Ga5AlN2P4 in No. 156 / GGA-PBEsol / lowest zone-center optical phonon frequency (negative if imaginary) 49.32 cm⁻¹
Ga2AlAs3 in No. 156, at 2 gigapascals / GGA-PBEsol / lowest zone-center optical phonon frequency (negative if imaginary) 54.51 cm⁻¹ / mean phonon thermal conductivity κph at a temperature of 300 K 33.31 W m-1 K-1 / phonon thermal conductivity κph in the plane normal to c at room temperature 35.71 W m-1 K-1 / directionally averaged lattice thermal conductivity at room temperature without isotope scattering 33.78 W m-1 K-1
Ir3In in No. 221 / optB86b-vdW / lowest zone-center optical phonon frequency (negative if imaginary) 96.99 cm⁻¹
VPd2 in No. 71 / r²SCAN / lowest zone-center optical phonon frequency (negative if imaginary) 137.4 cm⁻¹
Sn2Ge7Si3 in P3m1, +3% shear strain between [1-100] and [11-20] / GGA-PBEsol / lowest zone-center optical phonon frequency (negative if imaginary) 34.06 cm⁻¹
InHCl in No. 139, at 2 gigapascals / r²SCAN / lowest zone-center optical phonon frequency (negative if imaginary) 32.24 cm⁻¹
Ag2GeS2Te in No. 36, +3% [010]/[001] shear strain / HSE / lowest zone-center optical phonon frequency (negative if imaginary) 29.52 cm⁻¹
Sr2ZnO2I2 in No. 12 / AM05 / lowest zone-center optical phonon frequency (negative if imaginary) 52.36 cm⁻¹
AuGaSe2O8 in No. 12 / r2SCAN+D4 / lowest zone-center optical phonon frequency (negative if imaginary) -68.82 cm⁻¹ / orientationally averaged electronic relative permittivity εr,∞ 3.318 / n_avg (long-wavelength limit, mean over directions) 1.821
MgCrCl6 in No. 148 / GGA-PBEsol / lowest zone-center optical phonon frequency (negative if imaginary) 107.5 cm⁻¹
CaMg2Ag2 in No. 139 / LDA / lowest zone-center optical phonon frequency (negative if imaginary) 88.29 cm⁻¹
Ag3AsSe4 in No. 215, -2.4% equibiaxial strain in (111), other strain components zero / r²SCAN / lowest zone-center optical phonon frequency (negative if imaginary) -28.11 cm⁻¹
ordered Hf0.5Ti0.5Te2 in No. 10, at 6 gigapascals / r2SCAN+D3(BJ) / lowest zone-center optical phonon frequency (negative if imaginary) 87.02 cm⁻¹
ZrSn3S6Se2 in No. 166 / GGA-PBEsol / lowest zone-center optical phonon frequency (negative if imaginary) 13.77 cm⁻¹
PdPt2Bi2 in No. 166 / HSE / lowest zone-center optical phonon frequency (negative if imaginary) 75.58 cm⁻¹
CsHF in No. 12, -1.5% strain applied along the [100] axis / GGA-PBEsol / lowest zone-center optical phonon frequency (negative if imaginary) 35.00 cm⁻¹ / orientationally averaged electronic relative permittivity εr,∞ 2.206 / n_avg (long-wavelength limit, mean over directions) 1.485
SrCaMg4Si2Sn2 in No. 38 / PET-MAD-S 1.6 (machine-learned potential) / lowest zone-center optical phonon frequency (negative if imaginary) 78.57 cm⁻¹
La2GaAl2Ge in P-6m2, +1% biaxial strain in the (0001) plane / HSE / lowest zone-center optical phonon frequency (negative if imaginary) 42.42 cm⁻¹
Ga7Sb5As2 in No. 160, at 1 gigapascals / PET-OMAD-S+D3(BJ) (machine-learned potential) / lowest zone-center optical phonon frequency (negative if imaginary) 24.59 cm⁻¹
strontium lutetium oxide (SrLu2O4) in No. 227 / r²SCAN / lowest zone-center optical phonon frequency (negative if imaginary) 80.76 cm⁻¹ / mean phonon thermal conductivity κph at a temperature of 300 K 12.20 W m-1 K-1 / directionally averaged lattice thermal conductivity at room temperature without isotope scattering 12.21 W m-1 K-1
Mn2C in No. 140, in the Mn2B lattice / r²SCAN / lowest zone-center optical phonon frequency (negative if imaginary) -326.2 cm⁻¹
stannite-type Cu2HgSnSe4, +0.5% strain applied along the [110] axis / GGA-PBEsol / lowest zone-center optical phonon frequency (negative if imaginary) 35.97 cm⁻¹
Pt3RhCu2Al6 in I4mm, +2% biaxial strain in the (001) plane, other dimensions held / r²SCAN / lowest zone-center optical phonon frequency (negative if imaginary) 38.40 cm⁻¹
TlAsF6 in R-3, +3% biaxial strain in the (11-20) plane, other dimensions held / r²SCAN / lowest zone-center optical phonon frequency (negative if imaginary) 32.29 cm⁻¹ / orientationally averaged electronic relative permittivity εr,∞ 2.279 / n_avg (long-wavelength limit, mean over directions) 1.510
Zn2ScPd2 in No. 12 / GGA-PBEsol / lowest zone-center optical phonon frequency (negative if imaginary) 86.05 cm⁻¹
Rh2AgIn in No. 123 / HSE03 / lowest zone-center optical phonon frequency (negative if imaginary) 136.6 cm⁻¹
chromium diarsenide (CrAs2) in No. 187 / WC / lowest zone-center optical phonon frequency (negative if imaginary) 167.4 cm⁻¹
GeSe in R-3m / rVV10 / lowest zone-center optical phonon frequency (negative if imaginary) 53.08 cm⁻¹
SrPbCl4 in P4/mmm, on the lattice of BaPbCl4 / LDA / lowest zone-center optical phonon frequency (negative if imaginary) 38.63 cm⁻¹ / orientationally averaged electronic relative permittivity εr,∞ 3.864 / n_avg (long-wavelength limit, mean over directions) 1.966 / ne − no -0.034
PbTi2O5 in No. 59 / GGA-PBEsol / lowest zone-center optical phonon frequency (negative if imaginary) 37.90 cm⁻¹ / orientationally averaged electronic relative permittivity εr,∞ 5.244 / n_avg (long-wavelength limit, mean over directions) 2.290
V3Nb in No. 123 / HSE / lowest zone-center optical phonon frequency (negative if imaginary) -34.30 cm⁻¹
barium metatantalate (BaTa2O6) in No. 162, (0001)-plane biaxial strain: +1.6% / r²SCAN / lowest zone-center optical phonon frequency (negative if imaginary) 14.50 cm⁻¹ / mean phonon thermal conductivity κph at a temperature of 300 K 3.589 W m-1 K-1 / phonon thermal conductivity κph in the plane normal to c at room temperature 4.442 W m-1 K-1 / κL along the c axis at room temperature 1.881 W m-1 K-1 / directionally averaged lattice thermal conductivity at room temperature without isotope scattering 3.594 W m-1 K-1